[r²SCAN] CrSrNaO3 [No. 64]: maximum spin magnetic moment on a single atom = 2.690 μ_B
[PBEsol] ZnCuO2 [No. 156] (remark: doubtful): maximum spin magnetic moment on a single atom = 0.132 μ_B
[PBE+U] Mn3SnAg2O8 [No. 36]: maximum spin magnetic moment on a single atom = 3.980 μ_B
[PBE] Mn9BaGe4 [No. 140]: maximum spin magnetic moment on a single atom = 2.120 μ_B
[r²SCAN] V3Cu3O8 [R-3m]: maximum spin magnetic moment on a single atom = 1.290 μ_B
[PBE+U] NiAsVO5 [No. 15]: maximum spin magnetic moment on a single atom = 1.910 μ_B
[PBE+U] VZn4InO7 [No. 194]: maximum spin magnetic moment on a single atom = 1.890 μ_B
[PBE] MnS [No. 194]: maximum spin magnetic moment on a single atom = 3.101 μ_B; vs experimental value: MnS (α, Fm-3m): ordered moment = 5 μB (for Mn, 4.2 K)
[HSEsol] NbFePb2O6 [No. 25], AFM, alternating (100) planes: maximum spin magnetic moment on a single atom = 4.136 μ_B; vs experimental value: PbFe0.5Nb0.5O3 (alloy, rhombohedral perovskite, R3): ordered moment = 0.8 μB (polycrystal, for Fe, 77 K, neutron diffraction)
[PBE+U] NiGd2B10 [No. 55]: maximum spin magnetic moment on a single atom = 6.860 μ_B
[r²SCAN] MnCdTe2 [No. 8]: maximum spin magnetic moment on a single atom = 4.376 μ_B
[PBEsol] BiFeSrBaO6 [No. 216], under uniaxial strain of +0.5% in the [110] direction (remark: not the ground state): maximum spin magnetic moment on a single atom = 2.278 μ_B, total energy per atom referenced to zero strain = -0.450 meV/atom, σ_uniaxial (tensile > 0) = -0.543 GPa